DFT results

With rev-vdW-DF2, we obtain for the decomposition of *Ir(CH2CHCH2)3 to *Ir(CH2CHCH2)2 and *CH2CHCH2 on NH-modified Ir(211) (NH coverage 7.7 nm⁻²) (A = 1.82 nm²) (remark: this method missed its lab check on clean surfaces' barriers) an activation barrier from the adsorbed reactant of 0.54 eV, an energy of the transition state relative to the gas-phase reactant of -1.32 eV and an energy of the transition state less that on the clean surface, both relative to the gas of 3.99 eV. Calculations on the reaction Pb (adatom) + Si (top layer) → Pb (top layer) + Si (adatom) (an adatom's exchange into the top layer) on clean Si(001)-(2×1) surface, εxx = εyy = +1.5% (surface supercell of 2.44 nm²) with HSE06-D3(BJ)//r²SCAN+rVV10 (remark: not checked against measurements; a bare dimer is flat rather than buckled in some state; its electronic state is in doubt; on this stretched face a flat dimer may be lower) yield a reaction energy of 0.42 eV and a reaction energy (to the product, at the best site found) of 0.26 eV. Calculations on Si-N bond breaking by HF(aq) plus H3O⁺(aq) in SiCN modeled as a Si(OH)3-NHSi(CH3)3 cluster (extra explicit H2O: 3, etchant: 1 mol/L, preassociated, mechanism: associative) with LC-ωPBE-D3(BJ)/SMD//B3LYP-D4 (remark: this method missed its lab check; ωB97M-V's Si-N barriers are far below those from measured etch rates) yield a Gibbs energy barrier at 25 °C (largest rise from the reactants or any minimum reached first) of 40.3 kJ/mol and a log10 of the Eyring rate per bond in s⁻¹ (25 °C, 1 mol/L of preassociated etchant) of 5.7. With DD-PBE0 on HSE06 geometries, we obtain for Nb on Hf's site in monoclinic HfO2 (P21/c) (charge 0, spin 1/2, about C1 symmetry, nucleus: O with 1 Nb at 2.00 Å and 2 Hf at 2.07 to 2.13 Å, 2.0 Å from the atom with the most spin) (remark: the sign means little, as η is near 1) a quadrupole coupling eQVzz/h of ¹⁷O of 1.43 MHz. With PBE0-D3(BJ)/SMD//B3LYP-D4 with 12 explicit outer waters, we obtain for the aqueous half-reaction [TiOCl2(H2O)3] + e⁻ ⇌ [TiCl2(OH)2(H2O)2]⁻ (remark: the method's mean absolute error on like measurements is 0.19 V) a standard reduction potential vs SHE of -0.36 V. With r²SCAN molecular dynamics, we obtain for the recoil ejection of H from the surface of H-terminated Si(111) (one H per surface Si) after addition of 3.5 HF per nm² (PKA: outermost H with 1 H–Si bond to the surface, E_PKA = 4.511 eV, direction: outward normal, cell: 1.15 nm², temperature: 0 K, one trajectory) a magnetic moment within the H's atomic spheres (at 1.87 fs) of 0.00 μB, a magnetic moment within the H's atomic spheres (at 4.01 fs) of 0.00 μB, a magnetic moment within the H's atomic spheres (at 6.72 fs) of 0.21 μB, a magnetic moment within the H's atomic spheres (at 10.25 fs) of 0.32 μB and a magnetic moment within the H's atomic spheres (at 16.19 fs) of 0.36 μB. With r²SCAN on HSE06 geometries, we obtain for a vacancy–selenium defect pair (VGa–SeAs) in zinc-blende gallium arsenide (charge 0, spin 1, about Cs symmetry, nucleus: As with 3 Ga at 2.44 to 2.47 Å, 3.63 Å from the atom with the most spin) (remark: the ground state is unsure) a quadrupole coupling eQVzz/h of ⁷⁵As of 33.3 MHz and a net spin on the atom (in its Voronoi cell) of 0.211 electrons. Calculations on Al(CH3)2F on the Al-terminated (100) surface of NiAl with rev-vdW-DF2 (remark: this method missed its lab check on binding energies; some starts fell apart, so it may be short-lived) yield a harmonic free energy of adsorption at 10 Pa (200 °C) of -0.51 eV, a harmonic free energy of adsorption at 10 Pa (300 °C) of -0.25 eV and a harmonic free energy of adsorption at 10 Pa (400 °C) of 0.00 eV. Calculations on one impact of a neutral 5 eV O atom on rearranged form of amorphous SiO2 with F (incident along the normal, aimed at a point 0.1 Å from the highest Si atom, on a line that passes 0.89 Å from F 0.8 Å above the top and 0.10 Å from Si 0.4 Å below the top, slab at 0 K) with r²SCAN+rVV10 on r²SCAN geometries (remark: not checked against measurements; one trajectory, not a mean; a learned potential made the glass) yield a lasting energy change (of the relaxed slab holding the O and whatever left it, at rest, over the untouched slab and the free projectile) of -1.01 eV. With r²SCAN+rVV10, we obtain for a free-standing (10-10) film of 6 cation layers cut from wurtzite (P63mc) ZnO (2×1 cell, bare, doped with 2 N for O and 1 O vacancy per 34 Å² cell, dopants in the outermost cation layer) (remark: this method missed its lab check; unsure, as the film's gap is nearly or fully closed in r2SCAN+rVV10 with the dopants in the middle) a segregation energy from the film's middle (negative if favorable) of -0.833 eV per N. With RPBE, we obtain for threefold-coordinated Si atom bonded to two Si and one O, close to the Al2O3/Si(001) interface (0.6 Å into the Si from interface 1, the upper (001) face of Si against Al2O3, total charge 0, reaction: Si-H → bare Si + H on a nearby anion) (remark: one path at one site in one model; the products have a lower arrangement; the same calculation in HSE06 missed its lab check) a reverse barrier of 0.24 eV and a reaction energy (final less initial state) of 1.53 eV. With r²SCAN ΔSCF on r²SCAN+rVV10 geometries, we obtain for an F atom (bonded to 2 Al of the surface; F-surface Al 1.90 to 1.91 Å) of reacted F2 (split into 2 × F (on Al)) on amorphous Al2O3 bearing 7.2 fluorine atoms per square nanometer (at a coverage of 0.90/nm²) (remark: its lab check passed, but had no case like this; one small patch, and a learned potential made the glass; the surface is metastable, as it has a lower form; other products may be lower) a core-level F 1s binding energy (from the vacuum level of the adsorbate-free surface, calibrated to one measured line) of 691.71 eV.